DFT results

According to rev-vdW-DF2, the band of the symmetric Hf-O stretch of O bonded to two Hf (mixed with the Hf-N stretch of N bonded to two C and Hf; Hf-O stretch of OH bonded to two Hf; one mode per cell) at the reacting site after the step Hf-O-H* + Hf(NMe2)4 → Hf-O-Hf(NMe2)3* + HNMe2 (earlier: HfCl4 binds at O-H and loses Cl as HCl, then H2O replaces the grafted group's Cl with OH, releasing HCl (three times)) on α-cristobalite SiO2(101) with 4.9 single silanols per nm² (1.6 nm² cell) (remark: such values missed their lab check in r2SCAN+rVV10; the product may have lower forms) has a harmonic wavenumber of 527 cm-1.

At the HSE06 at r2SCAN's lattice level, a native O interstitial next to a native O interstitial in cubic Y2O3 (charge 0, C1 symmetry, local vibrational mode: the 2nd highest of 2, mainly a stretch of O-O) (remark: its lab check passed, but had no case like this) shows a harmonic wavenumber of 1001 cm-1.

At the PBEsol at r2SCAN's lattice level, a vacancy on the N sublattice next to a P-for-N substitution in GaN (charge 0, Cs symmetry, local vibrational mode: the 2nd highest of 3, mainly a stretch of Ga-P, in a phonon gap) (remark: its lab check passed, but had no case like this) shows a harmonic wavenumber of 437 cm-1.

According to rev-vdW-DF2, the band of the scissor of CH2 bonded to C and three Ru (one mode per cell) at the reacting site after the step ZnEt2 → ZnEt* + Et* on clean Ru(0001) surface (1.0 nm² supercell) (remark: such values missed their lab check in r2SCAN+rVV10; the product may have lower forms) has a harmonic wavenumber of 1147 cm-1.